Compound  Symmetry  Case  Method  Remark  Result
Ti5NbZn6  Immm, #71  (001) surface plane, 11.9 Å film  DFT (PBEsol)  -  mean density of states in a window of roughly ±0.2 eV centred on EF 0.925 states/eV per atom; spin polarization near the Fermi level -5.81 %; maximum atom-resolved spin moment 0.756 μ_B
Pt10NiPd  Cm, #8  -  MACE-MPA-0 (machine-learned potential)  -  ΔHf 0.0 eV per atom
Cu2ZnSiSe4  Pmn21  Au substituting for Cu, 1 in 8  DFT (PBEsol)  -  substitution energy 0.7 eV
ordered Cd0.5Hg0.5BeTe2  I-4, #82  -  DFT (PBEsol)  -  volume 27 Å3/atom
Zr2Ti4NbN7  R-3m, #166  Sn incorporated on the Ti sublattice (Sn(Ti)) (site 2 of 2), 8.33% Sn  TM  -  mean density of states in a window of roughly ±0.4 eV centred on EF 0.405 states/eV per atom
NbCrTe5  P21/m  -  DFT (PBEsol)  -  mean density of states in a window of roughly ±0.4 eV centred on EF 0.348 states/eV per atom; spin polarization near the Fermi level 28.47 %; maximum atom-resolved spin moment 2.905 μ_B
TiPtS3Se  Cm, #8  neutral Ti-on-Pt antisite defect (Ti(Pt)), 36-atom cell  r2SCAN+D3(BJ)  -  avg. 1NN radial relaxation around the defect (+ outward, − inward) 0.030 Å; largest displacement magnitude among host-lattice atoms 0.211 Å
Mg4BeZnS4Se2  Amm2  -  DFT (r2SCAN)  doubtful: it includes the strain energy of another functional's geometry  mixing energy relative to Mg2ZnS2Se and Mg2BeS2Se in the I4mm structure 1.142 meV atom⁻¹
Ir3S8  R-3, #148  -  TASK  -  mean density of states in a window of roughly ±0.4 eV centred on EF 0.214 states/eV per atom
CsVP2S7  C2, #5  Ge incorporated on the P sublattice (Ge(P)), 1 in 6  optB88-vdW  doubtful: it includes the strain energy of another functional's geometry  substitution energy -0.1 eV
BaY2Ag3  -  thin film exposing the (110) face, about 8 Å thick (on the ordered crystal's own axes), with Sr for the outermost Ba  hybrid DFT (HSE06)  -  mean density of states in a window of roughly ±0.2 eV centred on EF 0.811 states/eV per atom
Mn5NiS8  I-4m2, #119  Zn incorporated on the Mn sublattice (Zn(Mn)) (4-fold site), 1 in 10  vdW-DF-cx  doubtful: it includes the strain energy of another functional's geometry  substitution energy -0.3 eV
BaPdRhCd  Pmn21  -  DFT (r2SCAN)  -  calculated density 7.452 g cm⁻³; mean nearest-neighbor separation 2.773 Å; average distance between Pd and its 10 nearest neighbours 3.027 Å; average distance between Rh and its 10 nearest neighbours 3.037 Å
Tl2CrF6  P-3m1, #164  (10-11) surface plane, 10.4 Å film  r2SCAN+rVV10  -  ionization energy 7.1 eV
Ta2CoSi2  Immm, #71  -  mBEEF  -  volume 14 Å3/atom
IrO3  R-3c, #167  neutral vacant O site (Va(O)), 32-atom cell  DFT (r2SCAN)  -  mean density of states in a window of roughly ±0.4 eV centred on EF 0.564 states/eV per atom
MnZnFe4O8  F-43m, #216  Cd incorporated on the Fe sublattice (Cd(Fe)), 1 in 8  DFT (r2SCAN)  -  unit cell dimension a 8.549 Å; ⟨dNN⟩ (dopant site, 6-fold coordination) 2.257 Å; ΔV/V (per-atom volumes) 1.490 %
MnTe2S6  C2/m  neutral S vacancy (next to 1 Mn), 27-atom cell  r2SCAN+rVV10  -  avg. 1NN radial relaxation around the defect (+ outward, − inward) 0.199 Å; largest displacement magnitude among host-lattice atoms 0.296 Å
Co2PtPd  P4/mmm, #123  (110) surface plane, 7.5 Å film  DFT (PBEsol)  -  net magnetization 1.2 μB per atom
TiV5  Cmmm, #65  (100) surface plane, 8.6 Å film  rVV10  -  electron work function 4.9 eV
Y2Au2Sn  P42/mnm, #136  -  PET-MAD-S 1.6 (machine-learned potential)  -  ΔHf -0.9 eV per atom
Hf2Zr2N3  P-1, #2  C incorporated on the N sublattice (C(N)) (next to 2 Hf and 4 Zr), 1 in 12  HISS  -  mean density of states in a window of roughly ±0.4 eV centred on EF 0.302 states/eV per atom
MgCuAs  P63mc, #186  (11-20) surface plane, 4.1 Å film  DFT (PBEsol)  -  E_surf 1.0 J m⁻²
W3RhB3  Cmcm, #63  neutral vacant W site (Va(W)) (4-fold site), 42-atom cell  HISS  -  mean density of states in a window of roughly ±0.4 eV centred on EF 0.297 states/eV per atom